Formula & Symmetry & Theory & r²SCAN mean hole effective mass m$_h$* [m0] & Electron density-of-states effective mass [m0] & Lightest principal electron mass [m0] & Largest principal value of the conduction-band effective mass tensor [m0] & Splitting between the lowest and next conduction bands at the conduction band minimum [eV] & DOS effective mass m$_d$* for holes [m0] \\
\hline
NaInO$_2$ & #166 & a calculation of effective masses (r²SCAN on HSE06's structure, without spin-orbit coupling) & 2.94 & 0.30 & 0.29 & 0.36 & 3.98 & 11.23 \\